[GGA-PBEsol] Cu2ZnGeS2Se2 in Fmm2: lowest zone-center optical phonon frequency (negative if imaginary) = 66.02 cm^-1, average κL at room temperature = 7.509 W m⁻¹ K⁻¹, average lattice thermal conductivity of the isotopically pure crystal at room temperature = 7.624 W m⁻¹ K⁻¹
[r²SCAN] ZrRuAg2 in I4/mmm: ab-plane ρ × λ = 26.69 10⁻¹⁶ Ω m², c-axis resistivity scaling figure of merit (ρ0λ) = 15.64 10⁻¹⁶ Ω m²
[GGA-PBEsol] Ga2Al2N3As in Pmm2: volume per atom = 13.2 Å³ per atom
[DFT-LDA] trigonal Ni₂Ga₂Sn in P3̄m1: average DOS within approximately ±0.2 eV of the Fermi level = 0.265 states/eV per atom
[HSE] cubic ZnTiF₆ (zinc hexafluorotitanate) in Fm3̄m (remark: doubtful): average electron effective mass = 7.29 mₑ
[rVV10] monoclinic HfSnS₂Se₂ in C2/m: compression modulus = 35 GPa
[r²SCAN+rVV10] monoclinic Cs₂AlVTe₄ in C2: net spin moment = 0.25 μ_B/atom
[r²SCAN+D3(BJ)] YZr4O9 in P1, at 10 GPa: volume per atom = 11.6 Å³ per atom
[OFR2] scheelite-type HfSiO4 in I41/a, +2.4% biaxial strain in the (110) plane, other dimensions held: calculated bandgap = 4.80 eV; vs experiment: unstrained HfSiO4 (amorphous): band gap = 6.0 eV
[DFT-LDA] tetragonal NaLiTe in P4/nmm: average electron effective mass = 0.44 mₑ
[GGA-PBEsol] orthorhombic Ca₂MgZnGa₄Al₂ in C222: volume per atom = 19.7 Å³ per atom
[PET-MAD-S 1.6 (machine-learned potential)] tetragonal SrCuIn₃ in I4mm: ΔEf = -0.40 eV per atom